[PET-MAD-S 1.6 (machine-learned potential)] Ra₂MgF₆ (100) in I4/mmm, #139, t_film = 8.2 Å: surface energy σ = 0.58 J/m2
[r2SCAN+D3(BJ)-ATM] Mg2ScSn3 in Cmmm, (100) surface, 9.0 Å film: surface energy σ = 0.80 J/m2
[HISS] half-Heusler NbCoGe (110), t_film = 6.0 Å (remark: doubtful: it includes the strain energy of another functional's geometry): surface energy σ = 2.89 J/m2
[HSEsol] Hf₂NiCu₃Ga₂ (11-20) in P3m1, #156, t_film = 10.3 Å (remark: doubtful: it includes the strain energy of another functional's geometry): surface energy σ = 2.16 J/m2